Simulation summary

Task: estimate the HSE06 on r2SCAN geometries result for an O atom (bonded to 1 In and 3 Zn; 3.15 Å from the defect) at interstitial H (charge -1; as a hydroxyl; nearest metals Zn at 2.4 Å, Ga at 2.6 Å, In at 2.6 Å, In at 2.7 Å and Ga at 2.9 Å) in low-density amorphous InGaZnO$_{4}$ (5.24 g/cm³) (remark: such values missed their lab check; a learned potential made the glass; metals trap two of the electrons, and in HSE06 such forms are almost never as stable as charge +1).
Answer: quadrupole coupling C_Q of ¹⁷O 1.99 MHz